Within MACE-MPA-0 (machine-learned potential), cubic Ni8N [Fm-3m, no. 225] (under uniaxial strain of +1.5% in the [001] direction) is found to have an average volume per atom of 10.4 A^3/atom.